Compound, Space group, System, Method, Remark, Energy relative to the P1 ordering [meV per atom]
Y2CBrCl, Cm, Cm order, vdW-DF2, doubtful: it includes the strain energy of another functional's geometry, -0.054
SnAg2SrS3Se, "P2, no. 3", -, GGA-PBEsol, -, 0.230
Cs2H2SSe, "P-1, no. 2", P-1 order with 0% unlike pairs, PET-OMAD-S (machine-learned potential), doubtful: a label or description may not fit the structure that was computed, -1.048
GaIn2Zn2Ge, "P-1, no. 2", P-1 order with 67% unlike pairs, SOGGA, doubtful: it includes the strain energy of another functional's geometry, 3.798
SnHgAgLiS3Te, "Cc, no. 9", -, GGA-PBEsol, -, 58.59
SnCd2GeP3As, "Pc, no. 7", -, OFR2, doubtful: it includes the strain energy of another functional's geometry, 45.63
Au2N4TeSe, "P-1, no. 2", P-1 order with 100% unlike pairs, DFT-LDA, doubtful: it includes the strain energy of another functional's geometry, 1.647
ZnAg2AsSeS3, "Cm, no. 8", Cm order with 67% unlike pairs, PET-OMAD-S (machine-learned potential), -, 11.21
VTaCuO6, "P-1, no. 2", P-1 order with 33% unlike pairs, HSE, not the ground state; doubtful: it includes the strain energy of another functional's geometry, -17.09
Se3S, "C2, no. 5", C2 order with 50% unlike pairs, B1WC, doubtful: it includes the strain energy of another functional's geometry, -6.995
SnCd2Se3S, "Cm, no. 8", Cm order with 67% unlike pairs, r²SCAN, -, 1.902